Q: What does rev-vdW-DF2 give for the band of the Si-O stretch of OH bonded to Hf and Si (one mode per cell) at the reacting site after the step (O)2HfCl2* + H2O → (O)2HfCl(OH)* + HCl (earlier: HfCl4 binds at O-H and loses Cl as HCl, then the grafted group loses Cl as HCl to another O-H) on amorphous SiO2 with 4.1 OH per nm² (1.5 nm² cell) (remark: such values missed their lab check in r2SCAN+rVV10; one small patch, and a learned potential made the glass; the product may have lower forms)?
A: The harmonic frequency is 788 cm^-1.